DFT results

r2SCAN+rVV10 gives cubic LaPtSb (F-43m) a shear modulus of 30 GPa and a Young's modulus of 82 GPa.
PBE gives orthorhombic Hf2WCoB4 (Immm) a shear modulus of 141 GPa and a Young's modulus of 348 GPa.